DFT results

r2SCAN and PBEsol predicts that Gd4Al4O11 in Pm (remark: signs depend on the cell's orientation) has an e11 component of the piezoelectric stress tensor of 0.25 C/m², an e12 component of the piezoelectric stress tensor of 0.23 C/m², an e13 component of the piezoelectric stress tensor of 0.30 C/m², an e15 component of the piezoelectric stress tensor of 0.35 C/m², an e24 component of the piezoelectric stress tensor of 0.27 C/m² and an e26 component of the piezoelectric stress tensor of -0.34 C/m².